## epsilon-Fe2N-type ditungsten carbide, (11-20) biaxial strain, ε = -1%
LDA results
theoretical VBM–CBM gap: 0.00 eV
measured: unstrained W2C (hexagonal): band gap 0 eV (a metal, no gap)

## Pd₅YTe [P4/mmm]
HSE06 results
theoretical VBM–CBM gap: 0.00 eV

## ZrHf₅C₂P₂ [Amm2], (100) biaxial strain, ε = -1.5%
r2SCAN results
D(E) averaged from about 0.2 eV below to about 0.2 eV above EF: 0.309 states/eV per atom
strain energy Es: 7.921 meV/atom
⟨σ∥⟩ (tension positive): -5.441 GPa

## MgAsP [C222]
r2SCAN results
photon energy at which the absorption coefficient reaches 10 μm⁻¹: 2.366 eV
optical reflectance for 589 nm light: 33.09 %
refractive index at 589 nm: 3.701
extinction coefficient at 589 nm: 0.159
refractive index at 193 nm: 1.589
extinction coefficient at 193 nm: 2.549

## Al₃Co₂W₃ [P-62m], (11-20) biaxial strain, ε = -2.4%
SOGGA results
atomic volume: 13.9 Å3/atom

## SrCaMg4Cu4 [P-1]
HSE12s results
theoretical VBM–CBM gap: 0.00 eV

## MoTi₂SiGe₅ [C2]
RPA@r²SCAN results
ΔEf: -0.32 eV per atom

## Al₄Ga₃BN₈ [P3m1]
r2SCAN results
hole conductivity effective mass (directional harmonic mean): 0.719 mₑ

## PbHgDy [F-43m]
r2SCAN results
ΔEf: -0.31 eV per atom

## Zn₈S₆TeSe [Pm]
PBEsol results
conduction-band effective mass: 0.15 mₑ

## RuCoCaGe₂ [I-4m2], uniaxially strained by +2.4% along [001]
PBEsol results
atomic volume: 17.0 Å3/atom

## Ag₂Zn₅V [I4/mmm], at the lattice parameters of VAu₅Ag₂
r2SCAN results
avg. NN distance rNN: 2.776 Å
mean distance between the zinc site and the 12 closest atoms: 2.887 Å

## RhCo₂Nb₃ [Cm]
PBEsol results
theoretical VBM–CBM gap: 0.00 eV

## alpha-quartz germanium dioxide, ε = +1.5% along [1-100], all other strain components zero
HSE06+BSE results
ground-state direct-exciton binding energy: 0.782 eV
refractive index n at 589 nm with electron-hole interaction: 1.767
measured: unstrained GeO2 (crystalline, 4-coordinated Ge, P3121): refractive index 1.708 (at 589 nm, mean over crystal directions if anisotropic)

## C₆H₁₈Cr₂N₁₂ [R-3], under 1 GPa
r²SCAN+rVV10 results
atomic volume: 9.5 Å3/atom

## Ta₃B₄ [Immm]
OFR2 results
D(E) averaged from about 0.2 eV below to about 0.2 eV above EF: 0.264 states/eV per atom